Simulation summary

We ran rev-vdW-DF2//r2SCAN+rVV10 on the reaction [C4H9O3P]H* + HfCl4 → [C4H9O3P]HfCl3* + HCl at a full inhibitor layer of butylphosphonic acid (bound by BuPO3H2 + OH* → PC4H10O3* + H2O; 3.4 per nm²), less one molecule per cell, on amorphous MoO$_3$ slab with a surface OH density of 4.1 per nm², modeling the native oxide on molybdenum (1.46 nm² of surface per supercell) (remark: not checked against measurements; a structure isn't fully relaxed; one patch of a glass that a learned potential made; the reference layer relaxed to a lower form) and found that its reaction energy between isolated reactants and isolated products is -0.92 eV.

When Ru(tmm)(CO)$_2$* → Ru(CO)$_2$* + tmm* on the Ru(10-11) surface (tmm: trimethylenemethane) is calculated with r2SCAN+rVV10//rev-vdW-DF2 (remark: this method puts whole depositions too far uphill), the ΔE$_r$ (each adsorbed species calculated separately) is -0.57 eV.

When the reaction Mo(cyclo[C(CH2)CHCHCHCHCH])(PhMe)* → Mo(PhMe)* + cyclo[C(CH2)CHCHCHCHCH]* on Mo(110) is calculated with r2SCAN+rVV10//rev-vdW-DF2 (remark: this method puts whole depositions too far uphill), the ΔE$_r$ (each adsorbed species calculated separately) is -0.54 eV.

When the reaction MoOF4 → MoOF3* + F* at a full inhibitor layer of acetic acid (bound by AcOH + NH2* → C2H3O2* + NH3; 4.3 per nm²) on amorphous Si3N4 with 4.3 NH2 and 4.3 NH per nm² (1.16 nm² cell) is calculated with rev-vdW-DF2//r2SCAN+rVV10 (remark: not checked against measurements; its edge-sharing tetrahedra may be unusually reactive; one patch of a glass that a learned potential made; other bonds change too; the slab has a lower form), the energy change of reaction from isolated reactants to adsorbed products is -1.15 eV.

We ran RPBE//rev-vdW-DF2 on the elementary step CH$_2$CHCHCHO* + O* → CH$_2$CHCHCO* + OH* on Rh(211) (remark: not checked against measurements) and found that its ΔE$_r$ (each adsorbed species calculated separately) is 0.32 eV.

We ran rev-vdW-DF2//r2SCAN+rVV10 on the reaction Ru(tmm)(CO)3 → Ru(tmm)(CO)2* + CO* (Ru(tmm)(CO)3 = tricarbonyl(trimethylenemethane)ruthenium) at a full inhibitor layer of (dimethylamino)trimethylsilane (bound by SiMe3(NMe2) → SiC5H14N* + ½ H2; 2.0 per nm²) on bare tungsten(110) (1.48 nm² of surface per supercell) (remark: not checked against measurements; the inhibitors move aside, over an unknown barrier) and found that its energy change of reaction from isolated reactants to adsorbed products is -2.96 eV.

We ran r2SCAN+rVV10//rev-vdW-DF2 on the reaction SiBr2Cl* → SiBr2* + Cl* on Si-terminated tetragonal MoSi2(112) (remark: not checked against measurements) and found that its ΔE$_r$ (each adsorbed species calculated separately) is -0.41 eV.

When AlI* -> Al* + I* on Al/Ni-terminated NiAl (110) is calculated with optB88-vdW//rev-vdW-DF2 (remark: this method puts whole depositions too far uphill), the ΔE$_r$ (each adsorbed species calculated separately) is 0.56 eV.

We ran optB88-vdW//rev-vdW-DF2 on dissociation of adsorbed CH₂C(C)N into CH₂CC* and N* on Al-terminated Al₃Ta(110) (remark: not checked against measurements) and found that its ΔE$_r$ (each adsorbed species calculated separately) is 0.40 eV.

We ran HSE06-D3(BJ)//r2SCAN+rVV10 on the reaction [C2H5O]* + MoCl5 → Cl* + [C2H5O]MoCl4 at a full inhibitor layer of ethanol (bound by EtOH + OH* → C2H5O* + H2O; 4.1 per nm²), less one molecule per cell, on amorphous TiO$_2$ surface with an OH density of 4.1 nm⁻² (1.46 nm² of surface per supercell) (remark: not checked against measurements; one patch of a glass that a learned potential made) and found that its reaction energy between isolated reactants and isolated products is -0.48 eV.

When the reaction [C4H10O3P]H* + Hf(NEtMe)4 → [C4H10O3P]Hf(NEtMe)3* + HNEtMe (Hf(NEtMe)4 = tetrakis(ethylmethylamido)hafnium) at a full inhibitor layer of butylphosphonic acid (bound by BuPO3H2 + OH* → PC4H10O3* + H2O; 3.3 per nm²) on amorphous HfO$_2$ surface with an OH density of 6.7 nm⁻² (1.19 nm² of surface per supercell) is calculated with r2SCAN+rVV10 (remark: not checked against measurements; one patch of a glass that a learned potential made), the energy change of reaction from isolated reactants to adsorbed products is -1.43 eV and the reaction energy between isolated reactants and isolated products is -0.88 eV.

When the reaction La-O + NH3 → La-NH2 + H-O of one molecule with one La-O bond in amorphous-phase LaAlO$_3$ (one 2.79 Å bond, chosen for its low-lying saddle point, between the attacked La (bonded to 6 O) and the leaving O (bonded to 4 La, at 87°, 127° and 130° to the bond)) is calculated with PBE0-D3(BJ) on r2SCAN+rVV10 geometries (remark: the same calculation in r2SCAN+rVV10 missed its lab check on reaction energies; a learned potential made the glass; other bonds change too; the search is unsure in glasses with a metal; the attacked bond doesn't fully break), the ΔE$_r$ with respect to the isolated gas molecule and the empty glass host (exothermic if < 0) is -0.63 eV.

When the reaction Al(N(CH3)2)3Br* → Al(N(CH3)2)2Br* + N(CH3)2* on Al-terminated γ-TiAl(110) is calculated with rev-vdW-DF2 (remark: this method puts whole depositions too far uphill), the ΔE$_r$ (each adsorbed species calculated separately) is -0.60 eV.

We ran optB88-vdW//r2SCAN+rVV10 on the reaction O-[C5H13O2Si]* + MoO2Cl2 → O-MoOCl2(O[C5H13O2Si])* at a full inhibitor layer of trimethoxy(propyl)silane (bound by Si(nPr)(OMe)3 + H* → SiC5H13O2* + CH4O; 2.3 per nm²) on hydroxylated (-111) surface of monoclinic ZrO$_2$, with 4.5 bridging OH groups per nm² (1.33 nm² of surface per supercell) (remark: not checked against measurements; other bonds change too) and found that its energy change of reaction from isolated reactants to adsorbed products is -0.37 eV.

We ran r2SCAN+rVV10//rev-vdW-DF2 on the reaction Ta(CH3)* → Ta* + CH3* on Si-terminated TaSi2(10-12) (remark: this method puts whole depositions too far uphill) and found that its ΔE$_r$ (each adsorbed species calculated separately) is 0.44 eV.

When the reaction SiH2Cl* → SiH2* + Cl* (decomposition of an adsorbed fragment; the group's Cl moves to a surface Si atom that is three or more bonds from its site, and its Si atom bonds to a surface Ge atom that is two bonds from its site) at the two atoms of one dimer (Si-SiH2Cl and Si-Cl) on otherwise clean Si$_{0.5}$Ge$_{0.5}$(001)-(2×1) coherently strained to Si (−2.0% strain) (slab model with a 2.36 nm² lateral cell) is calculated with rev-vdW-DF2//r2SCAN+rVV10 (remark: not checked against measurements; one random arrangement of the alloy; the reference surface relaxed to a lower form), the ΔE$_{rxn}$, product at the best site found is -0.17 eV.